Calculated properties

We ran r2SCAN+rVV10 on Ba₅AsI₅ (No. 12) and found that its I 5p PDOS per atom integrated over occupied states is 5.7 and its band center ε_5p − EF of occupied I states is -5.26 eV.
When lanthanum platinum tin germanide (La₂Pt₄SnGe₃) (No. 115) is calculated with r²SCAN, the La 5d PDOS per atom integrated over occupied states is 2.1, the band center ε_5d − EF of occupied La states is -2.77 eV, the La 4f PDOS per atom integrated over occupied states is 0.2, the band center ε_4f − EF of occupied La states is -2.19 eV, the Pt 5d PDOS per atom integrated over occupied states is 9.0 and the band center ε_5d − EF of occupied Pt states is -3.78 eV.
When intermetallic ScPd₂Au₆ (No. 12) is calculated with r²SCAN, the Sc 3d PDOS per atom integrated over occupied states is 1.8, the band center ε_3d − EF of occupied Sc states is -3.18 eV, the Pd 4d PDOS per atom integrated over occupied states is 9.4, the band center ε_4d − EF of occupied Pd states is -2.65 eV, the Au 5d PDOS per atom integrated over occupied states is 9.7 and the band center ε_5d − EF of occupied Au states is -4.53 eV.
When intermetallic Mg₃Ni₂PdIn₃ (No. 189) is calculated with r²SCAN, the Ni 3d PDOS per atom integrated over occupied states is 9.0, the band center ε_3d − EF of occupied Ni states is -1.49 eV, the Pd 4d PDOS per atom integrated over occupied states is 9.6, the band center ε_4d − EF of occupied Pd states is -3.51 eV, the In 5s PDOS per atom integrated over occupied states is 1.4 and the band center ε_5s − EF of occupied In states is -5.92 eV.
When YTaCo4B4 (P4/mmm) is calculated with r²SCAN, the B 2p PDOS per atom integrated over occupied states is 2.6 and the band center ε_2p − EF of occupied B states is -3.90 eV.
We ran r²SCAN on intermetallic Ca₄InSn₃ (No. 25) and found that its In 5s PDOS per atom integrated over occupied states is 1.5, its band center ε_5s − EF of occupied In states is -5.36 eV, its In 5p PDOS per atom integrated over occupied states is 2.9, its band center ε_5p − EF of occupied In states is -1.73 eV, its Sn 5s PDOS per atom integrated over occupied states is 1.6 and its band center ε_5s − EF of occupied Sn states is -7.41 eV.
When LaCoRuB2 (I-4m2) is calculated with r²SCAN, the La 5d PDOS per atom integrated over occupied states is 1.9, the band center ε_5d − EF of occupied La states is -2.70 eV, the La 4f PDOS per atom integrated over occupied states is 0.2, the band center ε_4f − EF of occupied La states is -2.07 eV, the Co 3d PDOS per atom integrated over occupied states is 7.8 and the band center ε_3d − EF of occupied Co states is -1.77 eV.
When SnPb₂As₂S₆ (No. 147) is calculated with r2SCAN+rVV10, the Pb 6s PDOS per atom integrated over occupied states is 2.0, the normalized first moment of the occupied Pb 6s projected density of states about the VBM is -8.09 eV, the Pb 6p PDOS per atom integrated over occupied states is 1.5, the Sn 5s PDOS per atom integrated over occupied states is 1.9, the normalized first moment of the occupied Sn 5s projected density of states about the VBM is -5.77 eV and the Sn 5p PDOS per atom integrated over occupied states is 1.6.
We ran r2SCAN+rVV10 on Ba2YGaTe5 (Cmc21) and found that its Te 5s PDOS per atom integrated over occupied states is 1.8, its normalized first moment of the occupied Te 5s projected density of states about the VBM is -10.27 eV, its Te 5p PDOS per atom integrated over occupied states is 4.8 and its normalized first moment of the occupied Te 5p projected density of states about the VBM is -1.75 eV.
When SrLaZnRuO6 (Pc) is calculated with r²SCAN, the La 5d PDOS per atom integrated over occupied states is 1.2, the normalized first moment of the occupied La 5d projected density of states about the VBM is -3.16 eV, the La 4f PDOS per atom integrated over occupied states is 0.2, the normalized first moment of the occupied La 4f projected density of states about the VBM is -2.18 eV, the Zn 3d PDOS per atom integrated over occupied states is 9.9 and the normalized first moment of the occupied Zn 3d projected density of states about the VBM is -4.85 eV.
When intermetallic BaIr₂In₉ (No. 191) is calculated with r²SCAN, the Ba 5p PDOS per atom integrated over occupied states is 6.0, the band center ε_5p − EF of occupied Ba states is -14.86 eV, the Ir 5d PDOS per atom integrated over occupied states is 8.1, the band center ε_5d − EF of occupied Ir states is -3.12 eV, the In 5s PDOS per atom integrated over occupied states is 1.1 and the band center ε_5s − EF of occupied In states is -5.90 eV.
We ran r²SCAN on intermetallic Mg₃Zn₂Ga (No. 123) and found that its Zn 3d PDOS per atom integrated over occupied states is 10, its band center ε_3d − EF of occupied Zn states is -7.71 eV, its Ga 4s PDOS per atom integrated over occupied states is 1.6, its band center ε_4s − EF of occupied Ga states is -6.05 eV, its Ga 4p PDOS per atom integrated over occupied states is 3.0 and its band center ε_4p − EF of occupied Ga states is -3.08 eV.
We ran r²SCAN on intermetallic TaMnFeGa (No. 216) and found that its Ga 4s PDOS per atom integrated over occupied states is 1.2, its band center ε_4s − EF of occupied Ga states is -7.81 eV, its Ga 4p PDOS per atom integrated over occupied states is 2.8 and its band center ε_4p − EF of occupied Ga states is -3.62 eV.
When YLiCs₂At₆ (No. 225) is calculated with r2SCAN+rVV10, the Cs 5p PDOS per atom integrated over occupied states is 6.0, the normalized first moment of the occupied Cs 5p projected density of states about the VBM is -7.98 eV, the Y 4d PDOS per atom integrated over occupied states is 1.8, the normalized first moment of the occupied Y 4d projected density of states about the VBM is -2.22 eV, the At 6p PDOS per atom integrated over occupied states is 5.5 and the normalized first moment of the occupied At 6p projected density of states about the VBM is -1.44 eV.
We ran r²SCAN on yttrium rhodium palladium boride (YRh₂PdB) (No. 123) and found that its Y 4d PDOS per atom integrated over occupied states is 1.9, its band center ε_4d − EF of occupied Y states is -3.22 eV, its Rh 4d PDOS per atom integrated over occupied states is 8.4, its band center ε_4d − EF of occupied Rh states is -2.86 eV, its Pd 4d PDOS per atom integrated over occupied states is 9.2 and its band center ε_4d − EF of occupied Pd states is -4.05 eV.
We ran r2SCAN+rVV10 on Ba3Mg2Bi4 (C2/m) and found that its Ba 5p PDOS per atom integrated over occupied states is 6.0, its band center ε_5p − EF of occupied Ba states is -13.80 eV, its Bi 6s PDOS per atom integrated over occupied states is 1.8, its band center ε_6s − EF of occupied Bi states is -10.26 eV, its Bi 6p PDOS per atom integrated over occupied states is 4.6 and its band center ε_6p − EF of occupied Bi states is -1.71 eV.
When gold phosphide (Au₂P₃) (No. 12) is calculated with r²SCAN, the Au 5d PDOS per atom integrated over occupied states is 9.6, the band center ε_5d − EF of occupied Au states is -4.47 eV, the P 3p PDOS per atom integrated over occupied states is 3.5 and the band center ε_3p − EF of occupied P states is -5.05 eV.
We ran r²SCAN on platinum antimonide (Pt₃Sb) (No. 65) and found that its Pt 5d PDOS per atom integrated over occupied states is 9.0, its band center ε_5d − EF of occupied Pt states is -3.55 eV, its Sb 5s PDOS per atom integrated over occupied states is 1.7, its band center ε_5s − EF of occupied Sb states is -10.33 eV, its Sb 5p PDOS per atom integrated over occupied states is 3.0 and its band center ε_5p − EF of occupied Sb states is -5.80 eV.
When TaBe (Cmcm) is calculated with r²SCAN, the Ta 5d PDOS per atom integrated over occupied states is 3.8 and the band center ε_5d − EF of occupied Ta states is -1.61 eV.
We ran r²SCAN on CuInF6 (R-3) and found that its Cu 3d PDOS per atom integrated over occupied states is 8.6, its normalized first moment of the occupied Cu 3d projected density of states about the VBM is -3.02 eV, its In 5s PDOS per atom integrated over occupied states is 0.4, its normalized first moment of the occupied In 5s projected density of states about the VBM is -4.48 eV, its In 5p PDOS per atom integrated over occupied states is 0.5 and its normalized first moment of the occupied In 5p projected density of states about the VBM is -2.71 eV.
We ran r2SCAN+rVV10 on copper indium telluride (Cu₂InTe₃) (No. 9) and found that its Cu 3d PDOS per atom integrated over occupied states is 9.8, its band center ε_3d − EF of occupied Cu states is -2.46 eV, its In 5s PDOS per atom integrated over occupied states is 1.2, its band center ε_5s − EF of occupied In states is -6.06 eV, its In 5p PDOS per atom integrated over occupied states is 1.7 and its Te 5s PDOS per atom integrated over occupied states is 1.8.
We ran r²SCAN on intermetallic TiNi₂In₅ (No. 139) and found that its Ti 3d PDOS per atom integrated over occupied states is 3.0, its band center ε_3d − EF of occupied Ti states is -1.33 eV, its Ni 3d PDOS per atom integrated over occupied states is 9.0, its band center ε_3d − EF of occupied Ni states is -1.75 eV, its In 5s PDOS per atom integrated over occupied states is 1.1 and its band center ε_5s − EF of occupied In states is -6.19 eV.
We ran r²SCAN on intermetallic Sr₃Pd₃In₈ (No. 12) and found that its Pd 4d PDOS per atom integrated over occupied states is 9.4, its band center ε_4d − EF of occupied Pd states is -3.04 eV, its In 5s PDOS per atom integrated over occupied states is 1.2, its band center ε_5s − EF of occupied In states is -5.57 eV, its In 5p PDOS per atom integrated over occupied states is 2.2 and its band center ε_5p − EF of occupied In states is -2.64 eV.
When Y12Fe6Sn (Im-3) is calculated with r²SCAN, the Sn 5p PDOS per atom integrated over occupied states is 3.3 and the band center ε_5p − EF of occupied Sn states is -2.19 eV.
We ran r²SCAN on lanthanum yttrium gold silicide (LaYAuSi₃) (No. 69) and found that its La 5d PDOS per atom integrated over occupied states is 2.4, its band center ε_5d − EF of occupied La states is -2.69 eV, its La 4f PDOS per atom integrated over occupied states is 0.2, its band center ε_4f − EF of occupied La states is -2.27 eV, its Y 4d PDOS per atom integrated over occupied states is 2.1 and its band center ε_4d − EF of occupied Y states is -2.47 eV.
When iron cobalt platinum nitride (Fe₂CoPtN) (No. 123) is calculated with r²SCAN, the Fe 3d PDOS per atom integrated over occupied states is 6.5, the band center ε_3d − EF of occupied Fe states is -3.56 eV, the Co 3d PDOS per atom integrated over occupied states is 7.7, the band center ε_3d − EF of occupied Co states is -2.41 eV, the Pt 5d PDOS per atom integrated over occupied states is 9.1 and the band center ε_5d − EF of occupied Pt states is -3.58 eV.
We ran r²SCAN on lead magnesium chromium oxide (PbMgCr₂O₈) (No. 164) and found that its O 2p PDOS per atom integrated over occupied states is 4.8 and its normalized first moment of the occupied O 2p projected density of states about the VBM is -2.22 eV.
We ran r²SCAN on K3Nb(O2)4 (I-42m) and found that its K 3p PDOS per atom integrated over occupied states is 6.0, its normalized first moment of the occupied K 3p projected density of states about the VBM is -12.15 eV, its Nb 4d PDOS per atom integrated over occupied states is 2.4, its normalized first moment of the occupied Nb 4d projected density of states about the VBM is -3.77 eV, its O 2p PDOS per atom integrated over occupied states is 4.4 and its normalized first moment of the occupied O 2p projected density of states about the VBM is -3.33 eV.
When indium telluride (In₃Te) (No. 59) is calculated with r2SCAN+rVV10, the In 5s PDOS per atom integrated over occupied states is 1.4, the band center ε_5s − EF of occupied In states is -4.44 eV, the In 5p PDOS per atom integrated over occupied states is 1.5, the Te 5s PDOS per atom integrated over occupied states is 1.8, the band center ε_5s − EF of occupied Te states is -11.19 eV and the Te 5p PDOS per atom integrated over occupied states is 4.2.
When vanadium aluminum antimonide (V₆AlSb) (No. 200) is calculated with r²SCAN, the Sb 5p PDOS per atom integrated over occupied states is 3.7 and the band center ε_5p − EF of occupied Sb states is -4.37 eV.
We ran r2SCAN+rVV10 on Tl2HgTeSe (P21/m) and found that its Tl 6s PDOS per atom integrated over occupied states is 1.8, its normalized first moment of the occupied Tl 6s projected density of states about the VBM is -4.78 eV, its Tl 6p PDOS per atom integrated over occupied states is 1.1, its Hg 5d PDOS per atom integrated over occupied states is 9.9, its normalized first moment of the occupied Hg 5d projected density of states about the VBM is -6.99 eV and its Te 5s PDOS per atom integrated over occupied states is 1.8.
When strontium nickel ruthenium oxide (Sr₆Ni₂RuO₁₂) (No. 12) is calculated with r2SCAN+U, the Ni 3d PDOS per atom integrated over occupied states is 8.0, the band center ε_3d − EF of occupied Ni states is -3.60 eV, the Ru 4d PDOS per atom integrated over occupied states is 5.5, the band center ε_4d − EF of occupied Ru states is -4.56 eV, the O 2p PDOS per atom integrated over occupied states is 5.1 and the band center ε_2p − EF of occupied O states is -2.24 eV.